Computed values

Formula & Space group & Theory & Remark & net magnetic moment μ [μB/atom] \\
\hline
monoclinic PbSn(PO$_{4}$)$_{2}$ & No. 14 & r²SCAN+rVV10 & - & 0.00 \\
orthorhombic MnAg$_{5}$Sb$_{2}$ & No. 25 & r2SCAN & - & 0.00 \\
hexagonal HfInB & No. 187 & r²SCAN+rVV10 & - & 0.00 \\
orthorhombic Ca$_{2}$HfO$_{4}$ & No. 55 & HSEsol & - & 0.00 \\
tetragonal Zn$_{4}$PNCl$_{2}$ & No. 121 & r²SCAN+rVV10 & - & 0.00 \\
trigonal Bi$_{3}$Zr$_{2}$Te$_{4}$ & No. 147 & r²SCAN+rVV10 & - & 0.00 \\
Bi2OS2 & Pnma & r²SCAN+D4 & - & 0.00 \\
monoclinic La$_{2}$Pd & No. 12 & BEEF-vdW & - & 0.00 \\
hexagonal LuAl$_{23}$B$_{48}$ & No. 189 & r2SCAN & - & 0.00 \\
triclinic NiGa$_{3}$V$_{4}$O$_{16}$ & No. 2 & r²SCAN+U & the magnetic order is undecided & 0.04 \\
monoclinic RbNaCaLu$_{4}$O$_{8}$ & No. 13 & r2SCAN & - & 0.00 \\
tetragonal CsLaRu$_{4}$As$_{4}$ & No. 123 & r2SCAN & - & 0.00 \\
W7Zn & C2/m & r2SCAN & - & 0.00 \\
trigonal Rb$_{2}$Sc$_{6}$S$_{9}$ & No. 162 & r2SCAN & - & 0.00 \\
orthorhombic CrZr$_{2}$V$_{2}$O$_{12}$ & No. 60 & r2SCAN & - & 0.00 \\
rhombohedral HfTiRu$_{4}$Ge$_{2}$ & No. 166 & r2SCAN & - & 0.00 \\